When Ba1 O4 Rb1 Ta1 (P21/m, No. 11) is calculated with r²SCAN+rVV10, the volume is 25.1 Å³ per atom. We ran r²SCAN+U on Np(BF4)3 (P63/m) and found that its volume is 13.0 Å³ per atom. When Ga2 Ir2 Mg1 Sr1 (P-3m1, No. 164) is calculated with r2SCAN meta-GGA, the volume is 19.6 Å³ per atom. When Ag2 Te3 (R-3m, No. 166) is calculated with r²SCAN+rVV10, the volume is 25.4 Å³ per atom. We ran r²SCAN+U on CoHfF6 (R-3m) and found that its volume is 16.4 Å³ per atom. We ran r²SCAN+rVV10 on Ag1 Br8 K1 La2 (P2/m, No. 10) and found that its volume is 35.4 Å³ per atom. When Al11 Fe1 La1 (C2/m, No. 12) is calculated with r2SCAN meta-GGA, the volume is 16.9 Å³ per atom. We ran r2SCAN meta-GGA on Li1 O2 Rh1 (Fd-3m, No. 227) and found that its volume is 9.5 Å³ per atom. We ran r²SCAN+U on Ag1 Cr1 O8 P2 (P-1, No. 2) and found that its volume is 12.2 Å³ per atom. We ran r2SCAN meta-GGA on Na1 O8 Pm1 Se2 (I-4m2, No. 119) and found that its volume is 13.9 Å³ per atom. When Cu1 In3 Mg3 Pd2 (P-62m, No. 189) is calculated with r2SCAN meta-GGA, the volume is 18.3 Å³ per atom. We ran r2SCAN meta-GGA on Cu1 Ti1 Zr1 (P4/mmm, No. 123) and found that its volume is 17.2 Å³ per atom. We ran r²SCAN+rVV10 on Cl2 Cs1 K2 O1 Rb1 (I4mm, No. 107) and found that its volume is 31.1 Å³ per atom. We ran r2SCAN meta-GGA on FrBrF4 (Immm) and found that its volume is 20.6 Å³ per atom. We ran r²SCAN+rVV10 on Cs1 Li1 Pb1 S2 (C2/m, No. 12) and found that its volume is 30.4 Å³ per atom. When Ca3Rh2Pt2Ge4 (Immm) is calculated with r2SCAN meta-GGA, the volume is 19.7 Å³ per atom. We ran r2SCAN meta-GGA on Ag1 Si1 Y1 (Pnma, No. 62) and found that its volume is 20.1 Å³ per atom. When Cs4 Ho1 Se8 Y3 (R-3m, No. 166) is calculated with r²SCAN+rVV10, the volume is 31.8 Å³ per atom. When Al1 Nb1 Ta14 (Cmmm, No. 65) is calculated with r2SCAN meta-GGA, the volume is 17.9 Å³ per atom. We ran r2SCAN meta-GGA on Gd1 Li1 S3 Sr1 (C2/m, No. 12) and found that its volume is 23.0 Å³ per atom. We ran r2SCAN meta-GGA on Ba1 Zn2 (Imma, No. 74) and found that its volume is 25.8 Å³ per atom. When Cl6 Na1 Pu1 Rb2 (P21/c, No. 14) is calculated with r²SCAN+U, the volume is 30.8 Å³ per atom. When Ni1 Sc1 Zn1 (Pnma, No. 62) is calculated with r2SCAN meta-GGA, the volume is 15.3 Å³ per atom. We ran r2SCAN meta-GGA on Sc2Co5SnSi2 (P4/mbm) and found that its volume is 13.8 Å³ per atom. We ran r2SCAN meta-GGA on HfTiIr6 (P4/mmm) and found that its volume is 14.8 Å³ per atom. When Ca5 Co1 O6 (C2/m, No. 12) is calculated with r²SCAN+U, the volume is 13.0 Å³ per atom. We ran r2SCAN meta-GGA on Cr1 Pt12 Y3 (P4/mmm, No. 123) and found that its volume is 16.6 Å³ per atom. When C1 Ca2 Ge2 Ru2 (C2/m, No. 12) is calculated with r2SCAN meta-GGA, the volume is 18.1 Å³ per atom. We ran r2SCAN meta-GGA on CaPtInGa (Cmc21) and found that its volume is 20.8 Å³ per atom. When Cu1 Nb3 Se6 (P63/mcm, No. 193) is calculated with r2SCAN meta-GGA, the volume is 20.5 Å³ per atom. We ran r2SCAN meta-GGA on In3 La5 Y1 (P63/mcm, No. 193) and found that its volume is 32.3 Å³ per atom. We ran r²SCAN+rVV10 on K2SrThS4 (P2/m) and found that its volume is 28.4 Å³ per atom.